Simulation summary

cubic Sn2K2O3 [I213]
functional: DFT (PBEsol)
PBEsol thermal expansion mode cancellation ratio −α_neg/α_pos at 300 K: 0.0 %

tetragonal LiCsBrCl [P4/nmm]
functional: DFT (PBEsol)
PBEsol thermal expansion mode cancellation ratio −α_neg/α_pos at 300 K: 2 %
isentropic temperature-pressure coefficient (PBEsol, 300 K): 32.2 K/GPa